Calculated properties

MoWS$_3$Te (space group #6) by HSE06+D3 → cell length a 5.549 Å, b-axis lattice constant 3.225 Å, lattice parameter c 13.20 Å, D$_{calc}$ 7.083 g/cm^3, mean NN distance 2.432 Å, cell angle beta (conventional cell) 92.07 degrees
MoTaN (space group #8), (010) surface plane, film 7.3 angstroms in thickness by r2SCAN → work function 3.84 eV